Calculations on the (11-20) surface of InGaP2 (P3m1) (6.0 Å film) with PBEsol+D3 (remark: doubtful: it includes the strain energy of another functional's geometry) yield a surface energy of 0.88 J/m2.

Calculations on the (1 1 0) surface of CdSiBi2 (I-42d, No. 122) (9.2 Å slab) with r2SCAN yield a surface energy of 0.38 J/m2.

Calculations on the (11-20) surface of GaAlO3 (R3c, No. 161) (9.9 Å slab) with PBE+D3 (remark: doubtful: it includes the strain energy of another functional's geometry) yield a surface energy of 2.04 J/m2.

Calculations on the (1 0 0) surface of KAlF4 (I-4m2, No. 119) (18.3 Å slab) with PBE+D3(BJ) yield a surface energy of 0.35 J/m2.

With PET-MAD-S 1.6 (machine-learned potential), we obtain for the (11-20) surface of InGaNAs (P3m1, No. 156) (5.6 Å slab) a surface energy of 0.15 J/m2.

With PET-OMAD-S (machine-learned potential), we obtain for the (11-20) surface of PbCdSeTe (R3m, No. 160) (6.4 Å slab) a surface energy of 0.29 J/m2.

Experimentally, SiO2 (phase not stated) has a mean surface energy of 0.307 J/m² (silica). With LDA, we obtain for the (0 0 1) surface of alpha-cristobalite SiO2 (10.3 Å slab) a surface energy of 2.29 J/m2.

Calculations on the (1 1 0) surface of MgPb4SnS6 (P2/m, No. 10) (7.2 Å slab) with PBEsol (remark: doubtful: it includes the strain energy of another functional's geometry) yield a surface energy of 0.43 J/m2.

With LDA, we obtain for the (11-20) surface of PdNiAl3 (P3m1) (8.1 Å film) a surface energy of 1.76 J/m2.

Experimentally, Al2O3 (phase not stated) has a mean surface energy of 0.905 J/m² (polycrystal). With PBE, we obtain for the (110) surface of theta-Al2O3 (C2/m) (11.4 Å film) a surface energy of 1.86 J/m2.

Calculations on the (11-20) surface of MgZn2Te3 (P3m1) (6.5 Å film) with SevenNet-0 (machine-learned potential) yield a surface energy of 0.27 J/m2.

Calculations on the (0 0 1) surface of C11b WSi2 (15.7 Å slab) with r2SCAN (remark: doubtful: it includes the strain energy of another functional's geometry) yield a surface energy of 2.65 J/m2.

Calculations on the (0 1 0) surface of Ti2SiGe (Cmmm, No. 65) (4.3 Å slab) with vdW-DF-C09 (remark: doubtful: it includes the strain energy of another functional's geometry) yield a surface energy of 1.36 J/m2.

With PET-OMAD-S (machine-learned potential), we obtain for the (1 0 0) surface of Mg4CdS5 (I-4m2, No. 119) (4.0 Å slab) a surface energy of 0.50 J/m2.

Calculations on the (010) surface of Cs2AuCuO2 (C2/m) (5.8 Å film) with MACE-MPA-0 (machine-learned potential) yield a surface energy of 0.15 J/m2.

With PET-OMAD-S (machine-learned potential), we obtain for the (11-20) surface of MgSnN2 (P3m1) (5.1 Å film) a surface energy of 1.45 J/m2.

With PBE, we obtain for the (1 0 0) surface of Co2GeSi (P2_1, No. 4) (4.5 Å slab) (remark: doubtful: it includes the strain energy of another functional's geometry) a surface energy of 1.39 J/m2.

With PET-MAD-S 1.6 (machine-learned potential), we obtain for the (1 0 0) surface of Ru2CSi (P2_1, No. 4) (8.8 Å slab) a surface energy of 2.18 J/m2.

Calculations on the (0 0 1) surface of rock salt SnTe (9.4 Å slab) with PET-OMat-S (machine-learned potential) yield a surface energy of 0.17 J/m2.

With PBE, we obtain for the (10-10) surface of TiMoN2 (P-3m1, No. 164) (4.9 Å slab) (remark: doubtful: it includes the strain energy of another functional's geometry) a surface energy of 1.99 J/m2.

With LAK, we obtain for the (11-20) surface of Cs2PtC2 (P-3m1, No. 164) (8.6 Å slab) (remark: doubtful: it includes the strain energy of another functional's geometry) a surface energy of 0.37 J/m2.

With PBE, we obtain for the (11-20) surface of AuInSe2 (R3m, No. 160) (8.6 Å slab) (remark: doubtful: it includes the strain energy of another functional's geometry) a surface energy of 0.06 J/m2.

With PBE, we obtain for the (1 1 0) surface of B1 InSe (6.3 Å slab) a surface energy of 0.27 J/m2.

Calculations on the (1 1 0) surface of BeZnO2 (I-42d, No. 122) (9.1 Å slab) with RPBE+D3 (remark: doubtful: it includes the strain energy of another functional's geometry) yield a surface energy of 1.40 J/m2.